First-principles data

1. tetragonal NH6PO4: r2SCAN energy of formation -1.26 eV/atom; vs experiment: formation enthalpy -346.75 kcal/mol (298 K)